First-principles data

monoclinic Zr<sub>2</sub>N<sub>2</sub>Po in P2<sub>1</sub>/m, #11, temperature: 300, doping: 20 / a constant relaxation time in r2SCAN with spin-orbit coupling / Seebeck coefficient at 300 K and an electron concentration of 10²⁰ cm⁻³ in the constant relaxation time approximation -175 μV K⁻¹ / thermopower at 300 K for hole doping of 10²⁰ cm⁻³ within the constant scattering time approximation 69 μV K⁻¹
hexagonal MoTe<sub>2</sub>, temperature: 300, doping: 20 / a constant relaxation time in r2SCAN with spin-orbit coupling / Seebeck coefficient at 300 K and an electron concentration of 10²⁰ cm⁻³ in the constant relaxation time approximation -204 μV K⁻¹ / thermopower at 300 K for hole doping of 10²⁰ cm⁻³ within the constant scattering time approximation 210 μV K⁻¹
monoclinic K<sub>3</sub>Cu<sub>3</sub>W<sub>2</sub>S<sub>7</sub> in P2<sub>1</sub>, #4, temperature: 300, doping: 20 / a constant relaxation time in r2SCAN with spin-orbit coupling / Seebeck coefficient at 300 K and an electron concentration of 10²⁰ cm⁻³ in the constant relaxation time approximation -136 μV K⁻¹ / thermopower at 300 K for hole doping of 10²⁰ cm⁻³ within the constant scattering time approximation 184 μV K⁻¹
hexagonal ScAl<sub>3</sub>C<sub>3</sub> in P6<sub>3</sub>/mmc, #194, temperature: 300, doping: 20 / a constant relaxation time in r2SCAN / Seebeck coefficient at 300 K and an electron concentration of 10²⁰ cm⁻³ in the constant relaxation time approximation -133 μV K⁻¹ / thermopower at 300 K for hole doping of 10²⁰ cm⁻³ within the constant scattering time approximation 75 μV K⁻¹
monoclinic SrSnTe<sub>2</sub> in Pm, #6, temperature: 300, doping: 20 / a constant relaxation time in r2SCAN with spin-orbit coupling / Seebeck coefficient at 300 K and an electron concentration of 10²⁰ cm⁻³ in the constant relaxation time approximation -61 μV K⁻¹ / thermopower at 300 K for hole doping of 10²⁰ cm⁻³ within the constant scattering time approximation 88 μV K⁻¹